Simulation summary

triclinic CuS2C2O6F6 (space group P-1) by mBEEF → magnetization M 0.06 μB/atom
monoclinic Ba2SrIn2As4 (space group C2/m) by PET-OMat-S (machine-learned potential) → K0 34 GPa